Calculated properties

BiNaO6Ti2 in C2/m, No. 12 by DFT (LDA) (remark: doubtful) → hole mass (harmonic mean over directions) 1.434 m_e
Ba2HfO6Pb in P4/mmm, No. 123 by DFT (PBE) (remark: doubtful) → hole mass (harmonic mean over directions) 1.198 m_e
Bi4SnTe7 in P-3m1, No. 164, (0001) in-plane biaxial strain of +1.2% by vdW-DF-C09 (remark: doubtful: the gap is so narrow that the bands may be inverted) → hole mass (harmonic mean over directions) 0.071 m_e
PbS6Zn5 in P3m1, No. 156, with the lattice vectors of HgZn5S6 by DFT (PBEsol) → hole mass (harmonic mean over directions) 0.687 m_e
GaSBr, sheet, -0.5% biaxial strain in its plane by DFT (PBEsol) → hole mass (harmonic mean over directions) 0.428 m_e, energy relative to the unstrained cell 0.516 meV/atom, mean in-plane stress, positive in tension -0.440 N/m
BiS2 in C2/m, No. 12, uniaxial strain ε = -0.8% along [100] by DFT (PBE) → hole mass (harmonic mean over directions) 0.296 m_e
HfS3Se3Sn2 in P3m1, No. 156 by LAK → hole mass (harmonic mean over directions) 0.319 m_e
Al2BiLaO6 in I-42m, No. 121 by DFT (PBE) (remark: doubtful) → hole mass (harmonic mean over directions) 1.415 m_e